Calculated properties

formula, method, remark, 0 K thermochemical threshold energy [eV]
gas-phase dissociative ionization e⁻ + Si2Me6 → SiMe2(SiMe3)⁺ + CH3 + 2 e⁻, CCSD(T)//ωB97X-D3(BJ), not checked against measurements, 9.88